CsRbIn2O2 [Cm] / DFT-PBEsol / frequency of the lowest Γ-point optical mode (negative values denote imaginary frequencies) 50.50 1/cm
CsNaTiO3 [Cmcm], V substituting for Ti, 1 in 8 / DFT-PBEsol / total spin magnetic moment of the cell 1 μ_B / highest spin moment of any atom 0.709 μ_B
In<sub>5</sub>Rh [Pmma], Ag<sub>In</sub> (site 1 of 4), 1/20 substitution / DFT-HSE06 / substitution energy 0.32 eV
Ca<sub>2</sub>Ga<sub>3</sub>Ir<sub>4</sub>Sn [P-4m2] / r2SCAN+SOC / mean density of states in a window of roughly ±0.4 eV centred on E<sub>F</sub> 0.415 states/eV per atom
(010) Br<sub>3</sub>InMg surface [Pnma], 5.9 Å slab / SOGGA (remark: doubtful: it includes the strain energy of another functional's geometry) / surface formation energy 0.20 J/m²
(001) SbSc<sub>2</sub>Se surface [Pnma], 6.7 Å slab / DFT-r2SCAN / surface formation energy 1.33 J/m²
ScZnCrO4 [Imma], neutral Sc-on-Zn antisite, 28-atom cell, from the pure elements / DFT-HSE06 (remark: doubtful: it includes the strain energy of another functional's geometry) / ΔE<sub>f</sub> -2.38 eV
Ag<sub>14</sub>GaSn [Amm2], neutral V<sub>Ag</sub> (site 4 of 7), supercell size: 32 atoms, reference: pure elements / SevenNet-l3i5 (machine-learned potential) / ΔE<sub>f</sub> 0.68 eV
Ag<sub>2</sub>Ga<sub>2</sub>MgY<sub>2</sub> [C2/m] / r2SCAN+D3(BJ)-ATM+SOC / cell volume per atom 20.9 Å³/atom
Cs2YbCl4 [I4/mmm], (100) surface, 10.6 Å film / v2-sregTM (remark: 4f levels left out) / calculated smallest valence-to-conduction band gap at the same k-point 5.092 eV
AgO<sub>3</sub>Se [P2<sub>1</sub>/m], sheet, 2-layer / r2SCAN+D3(BJ) / cleavage energy 0.62 J/m²
La<sub>2</sub>N<sub>2</sub>Ni [I4/mmm], O<sub>N</sub>, 1/10 substitution / DFT-r2SCAN / substitution energy -3.20 eV